First-principles data

Q: What does LDA give for 2D SiGeS2 (SnS prototype), top Si+S, bottom Ge+S (in a form that is relaxed from a start with the two planes slid opposite ways, and the metals close together between the chalcogens, on the polar form's lattice) (remark: not checked against measurements; the gap closes away from the polar form, so it's sensitive to the k-mesh)?
A: The relative energy E_rel with the polar configuration as reference is -397.22 meV per 4-atom cell.

Task: estimate the HSE06 on r2SCAN+rVV10 geometries result for 2D SnSiS2 (SnS prototype), top Si+S, bottom Sn+S (nonpolar reference, at the polar phase's lattice) (remark: not checked against measurements).
Answer: relative energy E_rel with the polar configuration as reference 998.85 meV per 4-atom cell

Task: estimate the r2SCAN+rVV10 result for 2D PbSnTe2 (SnS prototype), top Sn+Te, bottom Pb+Te (polar displacement along the cell diagonal, own relaxed lattice) (remark: not checked against measurements).
Answer: relative energy E_rel with the polar configuration as reference 1.07 meV per 4-atom cell

Task: estimate the r²SCAN result for a monolayer of SiS isostructural with SnS (in a form with the cell's two metals shifted opposite ways, on the polar form's lattice) (remark: not checked against measurements; the gap closes away from the polar form, so it's sensitive to the k-mesh; the gap closes, so it's sensitive to the k-mesh).
Answer: relative energy E_rel with the polar configuration as reference 349.71 meV per 4-atom cell

Q: What does HSE06 on r2SCAN+rVV10 geometries give for a 2D PbSnSeTe sheet with the SnS prototype structure, Sn and Te on the upper face and Pb and Se on the lower face (nonpolar reference, at the polar phase's lattice) (remark: not checked against measurements)?
A: The relative energy E_rel with the polar configuration as reference is 3.50 meV per 4-atom cell.